* Ga4NiRuY2 (Amm2, no. 38): DFT-r2SCAN unit-cell parameter a 6.802 Å, b lattice parameter 4.111 Å, unit-cell edge length c 10.16 Å
* cobalt, thin (0001)-oriented layer, ~10 Å thick: DFT-PBEsol unit-cell parameter a 2.452 Å, average nearest-neighbor distance 2.401 Å, out-of-plane distance between the outermost atoms 7.840 Å
* AlIn6P2As5 (Cm, no. 8): DFT-r2SCAN unit-cell parameter a 7.334 Å, b lattice parameter 4.234 Å, unit-cell edge length c 24.34 Å
* AlGa6P7 (I-4m2, no. 119), In_{Ga} center (site 1 of 3), 16.7% In-doped: DFT-r2SCAN unit-cell parameter a 3.898 Å, unit-cell edge length c 38.70 Å, ⟨d_NN⟩ (dopant site, 4-fold coordination) 2.514 Å, relative change in volume per atom 3.611 %
* Cd4Se3Te (Pm, no. 6): DFT-r2SCAN unit-cell parameter a 7.207 Å, b lattice parameter 4.414 Å, unit-cell edge length c 7.640 Å
* SnPbS2 (R3m, no. 160), Br_{S} center (6-fold site), on 1 of 14 sublattice sites: r²SCAN+rVV10 unit-cell parameter a 4.021 Å, unit-cell edge length c 22.61 Å, ⟨d_NN⟩ (dopant site, 6-fold coordination) 3.164 Å, relative change in volume per atom 0.805 %
* Hf2Ti5C2N5 (P-1, no. 2), O_{N} center (next to 6 Ti), on 1 of 10 sublattice sites: DFT-r2SCAN unit-cell parameter a 3.098 Å, b lattice parameter 6.896 Å, unit-cell edge length c 7.536 Å, ⟨d_NN⟩ (dopant site, 6-fold coordination) 2.228 Å, relative change in volume per atom 0.143 %
* Al2Ga3As3Sb2 (Cm, no. 8): DFT-r2SCAN unit-cell parameter a 13.73 Å, b lattice parameter 4.146 Å, unit-cell edge length c 10.15 Å
* 3R-CuLaO2, Pd_{Cu} center, on 1 of 8 sublattice sites: DFT-PBEsol unit-cell parameter a 3.829 Å, unit-cell edge length c 16.84 Å, ⟨d_NN⟩ (dopant site, 2-fold coordination) 1.948 Å, relative change in volume per atom 0.584 %
* Ti3Te (P1, no. 1), Cl_{Te} center, on 1 of 8 sublattice sites: DFT-r2SCAN unit-cell parameter a 5.275 Å, b lattice parameter 7.845 Å, unit-cell edge length c 7.849 Å, ⟨d_NN⟩ (dopant site, 9-fold coordination) 2.635 Å, relative change in volume per atom -2.014 %
* GaCo7 (Fm-3m, no. 225), Ge_{Ga} center, on 1 of 4 sublattice sites: DFT-r2SCAN unit-cell parameter a 7.096 Å, ⟨d_NN⟩ (dopant site, 12-fold coordination) 2.505 Å, relative change in volume per atom -0.151 %
* GaZr2N (P6_3/mmc, no. 194): DFT-r2SCAN unit-cell parameter a 3.264 Å, unit-cell edge length c 13.97 Å
* A15 Nb3Si, Ni_{Nb} center, on 1 of 24 sublattice sites: DFT-r2SCAN unit-cell parameter a 5.076 Å, ⟨d_NN⟩ (dopant site, 14-fold coordination) 2.946 Å, relative change in volume per atom -1.268 %
* Ge2Si5C5 (P3m1, no. 156), Ga_{Si} center (site 3 of 5), on 1 of 20 sublattice sites: DFT-r2SCAN unit-cell parameter a 3.182 Å, unit-cell edge length c 16.76 Å, ⟨d_NN⟩ (dopant site, 4-fold coordination) 2.430 Å, relative change in volume per atom -0.105 %
* Sn4Au5 (I4/m, no. 87): DFT-PBEsol unit-cell parameter a 10.21 Å, unit-cell edge length c 4.052 Å, density 11.47 g/cm^3, average nearest-neighbor distance 2.698 Å, minimum distance between any two atoms 2.670 Å
* Al2Ga4BP7 (R3m, no. 160), Cd_{Ga} center (site 4 of 4), on 1 of 16 sublattice sites: DFT-r2SCAN unit-cell parameter a 3.782 Å, unit-cell edge length c 65.42 Å, ⟨d_NN⟩ (dopant site, 4-fold coordination) 2.477 Å, relative change in volume per atom 0.761 %
* In5Ge (Cmmm): DFT-r2SCAN unit-cell parameter a 5.361 Å, b lattice parameter 16.43 Å, unit-cell edge length c 3.438 Å, density 7.094 g/cm^3, average nearest-neighbor distance 3.084 Å, minimum distance between any two atoms 2.945 Å
* AgCoY2 (P4/mmm, no. 123): DFT-PBEsol unit-cell parameter a 3.347 Å, unit-cell edge length c 7.296 Å, density 7.001 g/cm^3, average nearest-neighbor distance 2.931 Å, minimum distance between any two atoms 2.869 Å
* Fe4Y3B4C3 (I4/mmm, no. 139): DFT-PBEsol unit-cell parameter a 3.465 Å, unit-cell edge length c 26.64 Å
* CaSc2MoO6 (R3), N substituting for O (4-fold site), 1 in 24: DFT-r2SCAN unit-cell parameter a 5.403 Å, unit-cell edge length c 14.51 Å, ⟨d_NN⟩ (dopant site, 4-fold coordination) 2.155 Å
* Ti2LaKO6 (P4/mmm, no. 123), N_{O} center (site 3 of 3), on 1 of 24 sublattice sites: DFT-r2SCAN unit-cell parameter a 3.909 Å, unit-cell edge length c 7.877 Å, ⟨d_NN⟩ (dopant site, 2-fold coordination) 1.943 Å, relative change in volume per atom 0.625 %
* PtFe3Hf2 (P6_3/mmc, no. 194), Ni_{Fe} center, on 1 of 18 sublattice sites: DFT-PBEsol (remark: doubtful) unit-cell parameter a 4.874 Å, unit-cell edge length c 8.322 Å, ⟨d_NN⟩ (dopant site, 12-fold coordination) 2.694 Å, relative change in volume per atom 0.000 %
* VCrPd6 (P4/mmm), Ag substituting for Pd (next to 4 Cr and 8 Pd), 1 in 24: DFT-PBEsol unit-cell parameter a 3.855 Å, unit-cell edge length c 7.656 Å, ⟨d_NN⟩ (dopant site, 12-fold coordination) 2.763 Å, relative change in volume per atom 0.550 %
* B3Si (Imma), Co substituting for B (site 4 of 4), 1 in 48: DFT-HSE06 unit-cell parameter a 8.305 Å, b lattice parameter 12.51 Å, unit-cell edge length c 6.265 Å, ⟨d_NN⟩ (dopant site, 6-fold coordination) 1.997 Å, relative change in volume per atom 0.528 %
* ZnCd2PbSe4 (Cm, no. 8): DFT-HSE06 unit-cell parameter a 15.50 Å, b lattice parameter 4.296 Å, unit-cell edge length c 8.149 Å, density 5.781 g/cm^3, average nearest-neighbor distance 2.593 Å, angle β between the conventional lattice vectors a and c 120.6 degrees
* Mo2TiZrC4 (C2/m, no. 12): DFT-PBEsol unit-cell parameter a 10.34 Å, b lattice parameter 3.084 Å, unit-cell edge length c 5.417 Å, density 7.393 g/cm^3, average nearest-neighbor distance 2.143 Å, angle β between the conventional lattice vectors a and c 99.73 degrees
* scheelite-type yttrium orthovanadate, Co_{V} center, on 1 of 4 sublattice sites: DFT-r2SCAN unit-cell parameter a 5.042 Å, unit-cell edge length c 11.17 Å, ⟨d_NN⟩ (dopant site, 4-fold coordination) 1.733 Å, relative change in volume per atom 0.239 %
* Ti2TaAlC2 (P-3m1), N substituting for C (next to 3 Ta and 3 Ti), 1 in 16: DFT-r2SCAN unit-cell parameter a 3.068 Å, unit-cell edge length c 18.77 Å, ⟨d_NN⟩ (dopant site, 6-fold coordination) 2.167 Å, relative change in volume per atom -0.399 %
* RhIr2 (Immm, no. 71), Co_{Rh} center, on 1 of 9 sublattice sites: DFT-r2SCAN unit-cell parameter a 2.706 Å, b lattice parameter 3.821 Å, unit-cell edge length c 8.090 Å, ⟨d_NN⟩ (dopant site, 12-fold coordination) 2.682 Å, relative change in volume per atom -0.546 %
* Ru6IrAg (P4/mmm): DFT-r2SCAN unit-cell parameter a 3.816 Å, unit-cell edge length c 7.686 Å
* AgNCO (R-3, no. 148), Ge_{C} center, 8.33% Ge-doped: DFT-HSE06 (remark: doubtful: two programs disagree under PBEsol) unit-cell parameter a 16.19 Å, mean dopant–nearest-neighbour distance 1.768 Å, relative change in volume per atom 0.879 %
* Co4Hf3Ge4 (C2/m, no. 12), Ti_{Hf} center (6-fold site), on 1 of 9 sublattice sites: DFT-r2SCAN unit-cell parameter a 7.569 Å, b lattice parameter 12.76 Å, unit-cell edge length c 3.787 Å, ⟨d_NN⟩ (dopant site, 6-fold coordination) 2.674 Å, relative change in volume per atom -0.616 %